Calculated properties

DFT (r2SCAN) gives Re [P63/mmc] ([10-10] tensile deformation with full transverse and shear relaxation) (remark: in r2SCAN the structure is unstable, or nearly so, even before it's strained) a distance between the Re-Re neighbours that the load stretches most (at 27.5% tensile strain) of 3.324 Å.
RPBE//r2SCAN+rVV10 gives the etch step (*O)3Si(NH2) + HF(g) → (*O)3SiF + NH3(g) (HF replacing NH2) on α-cristobalite SiO2(101) with 4.9 NH2 per 100 Å² (A_cell = 1.63 nm²) (remark: r2SCAN+rVV10 missed its lab check on barriers; the surface is metastable, as it has a lower form) an activation barrier (from the adsorbed state) of 1.00 eV, a transition-state energy (relative to the separated reactants) of 0.53 eV and a reverse barrier (from the adsorbed products) of 1.42 eV.